{"formula": "hydroxylated anatase TiO2(001) at a terminal OH coverage of 4.7 nm⁻²", "case": "surface Ti atom (bonded to 5 O, and to F of the adsorbate; 1.3 Å below the adsorbate-free surface's top heavy atom; one of 2 alike) beside reacted F2 (split into 2 × F (on Ti)), surface coverage 0.78 nm⁻²", "xc": "r²SCAN+rVV10", "remark": "the real surface's full reconstruction is left out; other products may be lower", "minimum Ti–O bond length [angstrom]": 1.77, "largest bonded Ti–O distance [angstrom]": 2.20, "Ti–F(ads) bond length [angstrom]": 1.77}